Calculated properties

beta-GaCo
functional: r²SCAN
theoretical E_gap: 0.0 eV

CaSrSi (F-43m)
functional: r²SCAN
effective mass of electrons: 0.53 m_e

MnPdLaGe2 (I-4m2, #119), at 20 GPa
functional: r²SCAN
near-Fermi-level density of states (DOS, window half-width ≈ 0.2 eV): 0.316 states/eV per atom
spin polarization near the Fermi level: 10.55 %
maximum local spin moment: 3.701 Bohr magnetons

Zn2YCaGe2 (P-3m1, #164)
functional: PET-OMat-S (machine-learned potential)
bulk modulus K: 60 GPa

ZnHg2PbTe4 (R3m, #160)
functional: PET-OMAD-S (machine-learned potential)
cell volume per atom: 35 Å3/atom

RbNa2Sc3S6 (Cm)
functional: HSE12
theoretical E_gap: 3.2 eV

Ag2MgSr2Ba (I4mm, #107)
functional: GGA-PBEsol
polycrystalline longitudinal elastic wave velocity v_l: 3.006 km s⁻¹
isotropic aggregate V_S: 1.643 km s⁻¹
elastic Debye temperature θ_D: 172.3 K

ordered Hg0.5Zn0.5Se0.75Te0.25 (Cm, #8)
functional: BEEF-vdW
lowest ω_opt(Γ) (< 0 if imaginary): 18.44 cm^-1